When the reaction O-H* + MoO2Cl2 → O-MoO2Cl* + HCl at a full inhibitor layer of (dimethylamino)trimethylsilane (bound by SiMe3(NMe2) + H* → SiC3H9* + C2H7N; 2.7 per nm²) on amorphous Al2O3 with 7.2 OH per nm² (1.11 nm² cell) is calculated with HSE06-D3(BJ)//r2SCAN+rVV10 (remark: not checked against measurements; one patch of a glass that a learned potential made; the slab has a lower form), the transition-state energy (relative to the separated reactants) is 0.17 eV, the activation barrier (from the adsorbed state) is 1.02 eV, the reaction energy (from the separated reactants to the adsorbed products) is 0.08 eV and the reaction energy (from the separated reactants to the separated products) is -0.04 eV.
When the gas-phase dissociation SiF2ClI → SiF2I + Cl is calculated with B2GP-PLYP-D3(BJ)//ωB97X-D3(BJ) (remark: not checked against measurements), the bond dissociation energy at 0 K is 4.69 eV.
We ran DFT (r2SCAN) on the metal-to-metal interface of fcc Rh(111) with an interfacial N dose of 3.6 × 10¹⁴ at/cm² (layers listed bottom to top, parallel close-packed rows, the two electrodes aligned) (remark: an idealized interface) and found that its mean Bader charge of the interlayer's N atoms is -0.90 e and its shortest N-Rh distance is 2.01 Å.
We ran r2SCAN+rVV10 on initially clean InP(110) with 8.2 adsorbed HCl molecules per nm² (surface area of 1.47 nm² per cell) (remark: a rebuilt layer, which a real surface needn't reach; from a provisional projection) and found that its mean ICOHP of the intact back bonds to P before the modification (surface In bonded to 1 Cl of the added atoms) is -4.35 eV and its mean ICOHP of the intact back bonds to P after the modification (surface In bonded to 1 Cl of the added atoms) is -4.64 eV.
When the reaction N-H* + PH2(tBu) → N-PH2* + isobutane (PH2(tBu) = (tert-butyl)phosphine) on a-Si3N4 with 4.3 NH2/nm² and 4.3 NH/nm² (A = 1.16 nm² per cell) is calculated with r2SCAN+rVV10 (remark: one patch of a glass that a learned potential made; the slab has a lower form), the Bader charge of the reacting N atom at the transition state is -1.66 e, the Bader charge of the reacting H atom at the transition state is 0.46 e, the Bader charge of the reacting P atom at the transition state is 1.55 e and the Bader charge of the reacting C atom at the transition state is -0.18 e.
We ran transition-state theory on ωB97M-V//r2SCAN+rVV10 on Mo(CO)6 adsorbed on a full inhibitor layer of HCOOH (bound by HCOOH + OH* → CHO2* + H2O; 4.1 per nm²), less one molecule per cell, on amorphous SiO2 with 4.1 OH/nm² (surface cell area 1.45 nm², p = 10 Pa) (remark: not checked against measurements; one patch of a glass that a learned potential made; the slab has a lower form; with estimated vibrations) and found that its log10 of the equilibrium fractional coverage by the intact molecule, ignoring reactions (250 °C) is -4.2.
We ran harmonic transition-state theory on optB88-vdW//rev-vdW-DF2 on the dissociation of adsorbed CH3CH2CHC into adsorbed CH3CHCHC and H on Ru(0001) (remark: the same calculation in rev-vdW-DF2 missed its lab check on barriers) and found that its log10 of the forward rate constant in s⁻¹ (200 °C) is 5.8, its log10 of the forward rate constant in s⁻¹ (300 °C) is 7.1, its log10 of the forward rate constant in s⁻¹ (400 °C) is 8.0 and its log10 of the backward rate constant in s⁻¹ (300 °C, per site at unit coverages) is 5.6.
When the etch step *IrF + *F → IrF2(g) (the Ir is an adatom, and takes F from the terrace) on Ir(111) with its terrace covered by 1.0 F per nm² (surface area of 1.02 nm² per cell) is calculated with RPBE//r2SCAN+rVV10 (remark: not checked against measurements; a structure isn't fully relaxed), the activation barrier is 0.45 eV and the reverse barrier (from the adsorbed products) is 0.26 eV.
When HfCl4 adsorbed on a full inhibitor layer of 3-hexyne (bound by hexyne → C6H9* + ½ H2; 3.0 per nm²) on bare platinum(111) (surface cell area 1.67 nm², p = 10 Pa) is calculated with transition-state theory on optB88-vdW//r2SCAN+rVV10 (remark: not checked against measurements; with estimated vibrations), the log10 of the equilibrium fractional coverage by the intact molecule, ignoring reactions (250 °C) is -7.4.
When the reaction HfCp(NMe2)3 → Hf(C5H5)(NMe2)2* + NMe2* (HfCp(NMe2)3 = (cyclopentadienyl)tris(dimethylamido)hafnium) at a full inhibitor layer of 1-hexyne (bound by BuCCH → C6H9* + ½ H2; 5.4 per nm²), less one molecule per cell, on bare tungsten(110) (surface cell area 1.48 nm², p = 10 Pa) is calculated with transition-state theory on rev-vdW-DF2//r2SCAN+rVV10 (remark: not checked against measurements; from a constrained structure, not a true saddle; the final products' energy is unknown; with estimated vibrations), the log10 of the net rate per site in s⁻¹, ignoring competing reactions (150 °C) is -74.6, the log10 of the net rate per site in s⁻¹, ignoring competing reactions (250 °C) is -61.7 and the log10 of the net rate per site in s⁻¹, ignoring competing reactions (350 °C) is -52.9.
We ran r2SCAN+rVV10 on rev-vdW-DF2 geometries on an ordered monolayer of the thiol C8H18S (R-SH → RS* + H*, R = octyl, H* on a surface anion) on bare (001) surface of the monoclinic polymorph of WO3 (coverage 1.84 molecules nm⁻², 1 per surface cell) (remark: not checked against measurements; protons moved, so the layer isn't quite the equation's product) and found that its reaction energy per molecule (from the uncoated surface and the gas, negative if favourable) is -1.54 eV.
When the gas-phase addition WO2Cl2 + N2H4 → WO(NH2NH)(OH)Cl2 is calculated with transition-state theory with Eckart tunneling on PW6B95-D3(BJ)//ωB97X-D3(BJ) (remark: not checked against measurements; may be far slower at low pressure), the log10 of the rate constant in cm³ molecule⁻¹ s⁻¹ (100 °C, high-pressure limit) is -20.0, the log10 of the rate constant in cm³ molecule⁻¹ s⁻¹ (200 °C, high-pressure limit) is -19.1, the log10 of the rate constant in cm³ molecule⁻¹ s⁻¹ (300 °C, high-pressure limit) is -18.4 and the log10 of the rate constant in cm³ molecule⁻¹ s⁻¹ (400 °C, high-pressure limit) is -17.8.